{"compound": "triclinic K₆Na₂BaPdSc₄O₁₂", "space_group": "P1̄", "method": "r²SCAN", "ρ_calc [g/cc]": 3.85, "E_compound − E_competing phases [meV/atom]": 79, "E_coh [eV atom⁻¹]": 4.83}